DFT results

compound & system & functional & remark & initial-state O 1s binding energy relative to the average for oxygen in the defect-free film [eV] & initial-state O 1s core-level binding energy shift relative to the same atom in the defect-free structure [eV] \\
\hline
Ga$_{2}$O$_{3}$ in the amorphous phase & O atom (bonded to 3 Ga; 2.80 Å from the defect) at interstitial H (charge -1; as H on metal; nearest metals Ga at 1.6 Å, Ga at 1.8 Å, Ga at 2.8 Å, Ga at 2.8 Å and Ga at 3.0 Å) & DFT (r2SCAN) & not checked against measurements; a learned potential made the glass; usually not the lowest form at this charge; includes a lasting rearrangement of the glass; without the cell's charged background, about 0.2 eV higher per unit of positive charge; with the core hole its sign may differ & 0.57 & 0.08 \\